First-principles data

When YRuGa2 (space group Pnma) is calculated with DFT-PBEsol, the magnetic moment is 0.00 μB per atom. We ran derived from AMSET without the carriers' screening of phonons (r2SCAN's bands fitted to HSE06's, with spin-orbit coupling), and from the phonons' Boltzmann equation (r2SCAN) on monoclinic LaVO4 (temperature: 300) and found that its n-type zT_max at 900 K with κ_lat extrapolated from 300 K is 0.065. We ran DFT-r2SCAN on Ti2Nb3Mo4 (space group I4/mmm) and found that its incompressibility is 192 GPa. When Cd2ZnSe3 (space group Imm2) is calculated with a photodiode's simulation (drift-diffusion, with HSE06's gap and carriers and r2SCAN+rVV10's spectrum), the quantum efficiency under 850 nm illumination is 0.00 %. When Cu2VO3(AsO4) (space group Cm) is calculated with r2SCAN+U, the maximum phonon frequency ω_max at the Gamma point (no NAC) is 987 cm^-1, the ratio of strongest-line to total infrared intensity (I_max/I_tot) is 17 %, the IR intensity of the strongest mode is 1543 km/mol per formula unit and the ΣI_IR/V (all modes) is 68.40 km/mol per Å³. We ran DFT-PBEsol on the (103) surface plane of Ta2Ru (space group I4/mmm) and found that its electron work function is 4.58 eV. When Ga2AlTe3 (space group C2/m) is calculated with Boltzmann equation in r2SCAN+rVV10, the relative coherence contribution to the lattice thermal conductivity at 300 K (BTE, r2SCAN) is 0.87 % and the r2SCAN BTE mode-averaged phonon linewidth normalized by frequency at 300 K is 0.87 %. We ran DFT-r2SCAN on Ca3CdO4 (space group Imm2) and found that its mass density is 3.84 g/cm³, its energy above the convex hull of competing phases is 91 meV per atom and its cohesive energy of the solid is 4.98 eV atom⁻¹. We ran DFT-r2SCAN on Sc4Se3S2 (space group C2/m) and found that its ρ(300 K) for 8 nm × 8 nm wire from r2SCAN is 71.1 μΩ-cm. When orthorhombic CaTiO3 (space group Pnma) (gap: G0W0, wavelength: 193, period: 100, width: 30, height: 150) is calculated with r2SCAN with the gap of G₀W₀@r2SCAN, with independent particles, the real part of the film's complex refractive index at 193 nm is 2.32 and the k_film(193 nm) is 1.75. We ran isotropic Eliashberg theory in r2SCAN on Pd3Se8 (space group R-3) and found that its superconducting transition temperature from isotropic Eliashberg theory is 2.0 K. We ran DFT-r2SCAN on Cu16Zn6Si7 (space group Fm-3m) and found that its incompressibility is 130 GPa. When Ti2VW (space group Fm-3m) is calculated with DFT-r2SCAN, the incompressibility is 164 GPa. We ran Boltzmann equation in r2SCAN on TiS2 (space group Pnma) and found that its relative coherence contribution to the lattice thermal conductivity at 300 K (BTE, r2SCAN) is 14.00 %, its max/min LTC anisotropy at 300 K (DFT-r2SCAN + BTE) is 2.53, its smallest eigenvalue of the κL tensor at 300 K (r2SCAN-BTE) is 2.13 W m⁻¹ K⁻¹, its r2SCAN BTE mode-averaged phonon linewidth normalized by frequency at 300 K is 3.00 % and its directionally averaged lattice contribution to the thermal conductivity at 300 K (DFT, r2SCAN) is 3.74 W m⁻¹ K⁻¹. In the lab, TiS2 (P-3m1) shows a thermal conductivity of 4.3 W/(m K) (single crystal, 300 K, total, Ti self-intercalated crystal). When the (101) surface of SrMg2UN4 (space group I-42m) is calculated with DFT-r2SCAN, the surface energy per unit area is 0.96 J/m2. We ran DFT-HSE06 on LuAl(BO3)2 (space group R-3) and found that its optical dielectric constant is 3.09, its lowest zone-centre optical mode frequency is 144 cm^-1 and its ω_max(Γ) with LO–TO splitting is 1434 cm^-1. When ZrTaSi (space group I4/mmm) is calculated with DFT-r2SCAN, the V/N is 18.1 Å³/atom. When DyAsO4 (space group I41/amd) is calculated with DFT-r2SCAN (remark: 4f moments left out), the magnetic moment is 0.00 μB per atom. When Ti2Mn (space group I4/mmm) (double counting: fixed, bands: r2scan, kelvin: 600, wavelength: 5000) is calculated with r2SCAN+DMFT at 600 K with a fixed double counting, the band gap in the paramagnetic state (DMFT optics) is 0.0 eV, the R(5000 nm) from DMFT is 91 %, the α(5000 nm) from DMFT is 35.5 per μm, the ∫σ_DMFT(ω)dω/∫σ_band(ω)dω for ħω below 0.5 eV is 90 %, the solar-weighted absorptance of a smooth, flat surface from dynamical mean-field theory is 41.5 % and the T_vis of a 10 nm metal film from DMFT is 13 %. We ran r2SCAN+rVV10 on Sr5Si7 (space group Cmcm) (spin polarisation off) and found that its V/N is 24.9 Å³/atom. We ran DFT-HSE06 on SrGa12O19 magnetoplumbite and found that its computed minimum vertical gap between the valence and conduction bands is 4.02 eV. We ran DFT-r2SCAN on BaPd2Al5 (space group Immm) and found that its G-modulus is 48 GPa and its Young's modulus is 118 GPa. When Sr2BN2Br (space group R-3m) is calculated with DFT-HSE06, the V/N is 21.8 Å³/atom. When Sr4SiP4 (space group P-43n) is calculated with DFT-r2SCAN, the r2SCAN electronic dielectric constant is 7.32.